Compound  Space group  Functional  Result
Pb$_3$Ga$_4$O$_6$(AsO$_4$)$_2$  P321, trigonal  HSE06 hybrid DFT  calculated smallest valence-to-conduction band separation at the same k-point 4.24 eV; calculated electronic band gap E$_g$ with SOC included 3.91 eV; crystallographic density D$_x$ 6.57 g/cm3; decomposition energy ΔE$_d$ (compound minus competing phases) 39 meV per atom
Be$_{13}$C$_5$N$_2$  R3m, rhombohedral  HSE06 hybrid DFT  calculated smallest valence-to-conduction band separation at the same k-point 3.42 eV
BaNb$_2$O$_4$  Cmm2, orthorhombic  HSE06 hybrid DFT  calculated smallest valence-to-conduction band separation at the same k-point 1.34 eV
MgZnSiO$_4$  Imma, orthorhombic  HSE06 hybrid DFT  calculated smallest valence-to-conduction band separation at the same k-point 4.86 eV